First-principles data

## cubic neptunium phosphide (NpP) (Fm-3m, no. 225)
LDA (VWN) results
net magnetic moment μ: 1.76 Bohr magnetons per atom

## trigonal VTiZr2S8 (P-3m1, no. 164), at 1 GPa
BEEF-vdW results
net magnetic moment μ: 0.08 Bohr magnetons per atom

## monoclinic Co3FeSi2 (C2/m, no. 12)
LDA results
net magnetic moment μ: 0.60 Bohr magnetons per atom

## tetragonal Ni3PtFe2Co2 (I4mm, no. 107)
r2SCAN results
net magnetic moment μ: 1.53 Bohr magnetons per atom